MgIn2GeN4 in I-42m / HSE12 / mean electron effective mass: 0.18 m_e
CaTlAlS4 in Cmcm / r²SCAN / mean electron effective mass: 0.28 m_e
AsSeBr in R3m / HSE06+D3(BJ) / mean electron effective mass: 0.36 m_e
Sr2SiO4 in Fddd / DFT-LDA / mean electron effective mass: 0.42 m_e
KGaSi in P6_3/mmc / rSCAN / mean electron effective mass: 0.32 m_e
Zn6ZrO8 in Fm-3m / vdW-DF2 / mean electron effective mass: 0.18 m_e
Sc2O2S in P-3m1 / DFT-LDA / mean electron effective mass: 0.80 m_e
ordered Cd0.25Hg0.25Zn0.5S in I-4 / r²SCAN / mean electron effective mass: 0.15 m_e
NaPS2 in R3m / r²SCAN / mean electron effective mass: 0.24 m_e
ordered Zn0.5Cd0.5N6 in P1 / GGA-PBEsol / mean electron effective mass: 1.16 m_e
Mg2Hg2S2SeTe in Cm / r²SCAN / mean electron effective mass: 0.13 m_e
MgAu2GeS2Se2 in C2 / r2SCAN+D3(BJ) (remark: doubtful) / mean electron effective mass: 0.35 m_e